Simulation summary

vanadium disilicide (P6222, no. 180), P on Si's site near Si on V's site by r²SCAN -> distance from the P defect atom to the nearest Si site of the perfect lattice 0.11 Å